| Compound | Space group | Case | experimental value | Functional | Threshold energy for strong absorption (10 per micrometer) [eV] | Reflectivity R(λ = 589 nm) [%] | n(589 nm) | Imaginary refractive index (589 nm) | n(193 nm) | Imaginary refractive index (193 nm) |
|---|---|---|---|---|---|---|---|---|---|---|
| trirutile NiTa$_{2}$O$_{6}$ | - | - | - | GGA-PBEsol | 2.708 | 23.00 | 2.842 | 0.030 | 1.759 | 1.463 |
| tetragonal YNbO4 | I41/a | +1% biaxial strain in the (001) plane | - | r2SCAN meta-GGA | 4.704 | 14.49 | 2.229 | 0.000 | 2.511 | 0.820 |
| HfS2O6 | P-3m1 | - | - | HSE06+D3(BJ) | 6.445 | 7.964 | 1.786 | 0.000 | 2.458 | 0.134 |
| strontium calcium bismuth selenide (Sr$_{2}$Ca$_{2}$Bi$_{2}$Se) | I4/mmm, #139 | 1 GPa | - | r2SCAN meta-GGA | 1.639 | 36.58 | 3.764 | 1.021 | 0.959 | 1.525 |
| orthorhombic CaZrO$_{3}$ | - | uniaxial [010] strain of -0.8% | unstrained CaZrO3 (orthorhombic perovskite, Pnma): refractive index 2.06 (at 589 nm, greatest principal value) | CAM-B3LYP | 9.147 | 8.268 | 1.807 | 0.000 | 1.980 | 0.000 |
| magnesium lead zinc selenide (Mg$_{2}$PbZnSe$_{4}$) | Pm, #6 | - | - | GGA-PBEsol | 2.177 | 31.62 | 3.526 | 0.377 | 1.863 | 1.941 |
| Ca2 I2 Mg1 O2 | C2/m, #12 | - | - | r2SCAN meta-GGA | 4.896 | 12.17 | 2.071 | 0.000 | 2.787 | 1.468 |
| calcium hafnium nitride (CaHfN$_{2}$) | I4$_{1}$/amd, #141 | - | - | GGA-PBEsol | 1.661 | 32.15 | 3.398 | 0.831 | 2.000 | 1.671 |
| strontium magnesium oxide (SrMgO$_{4}$) | C2, #5 | +1.5% isotropic strain within the (100) plane | - | mBJ | 6.026 | 5.682 | 1.626 | 0.000 | 1.864 | 0.209 |
| Ba2LaAcO4Br2 | Amm2 | - | - | r2SCAN meta-GGA | 5.182 | 11.23 | 2.008 | 0.000 | 2.563 | 0.910 |
| Pt2 S3 Se5 Sn2 | Pm, #6 | - | - | HSE06 hybrid DFT | 1.957 | 42.42 | 4.589 | 0.801 | 2.411 | 1.857 |
| Al4N2PAs | Pmm2 | - | - | HSE06+D3(BJ) | 2.262 | 25.27 | 2.994 | 0.275 | 2.337 | 1.490 |
| YLuTa2N4O2 | Fmm2 | - | - | r2SCAN+rVV10 | 2.014 | 31.84 | 3.496 | 0.548 | 2.112 | 1.494 |
| tungsten oxide (WO$_{3}$) | P6$_{3}$22, #182 | - | WO3 (P21/c): refractive index 2.5 (single crystal, 298 K, mean of principal indices, modified Chaulnes method) | TASK | 2.644 | 25.60 | 3.049 | 0.008 | 1.114 | 1.459 |
| Bi2 Ge1 N2 O2 | P$\bar{3}$m1, #164 | - | - | GGA-PBEsol | 1.980 | 33.82 | 3.685 | 0.570 | 1.786 | 1.720 |
| potassium aluminum selenide (KAlSe$_{2}$) | I4/mcm, #140 | +1.2% isotropic strain within the (001) plane | - | HLE17 | 4.479 | 13.11 | 2.135 | 0.000 | 2.525 | 1.671 |